Simulation summary

RuO(OH) (space group Pmn21) was studied in r2SCAN, where its formation energy equals -0.99 eV/atom.

monoclinic K₂NaSbCl₆ (space group P2₁/c, monoclinic) was studied in HSEsol, where its formation energy equals -1.62 eV/atom.